First-principles data

## vanadium palladium hydride (V2PdH2) (space group I4/mmm, #139), element: H
r2SCAN meta-GGA results
calculated E_g (H fully extracted): 0.00 eV

## La2Al3SiH2 (space group P1, #1), element: H
r2SCAN meta-GGA results
calculated E_g (H fully extracted): 0.00 eV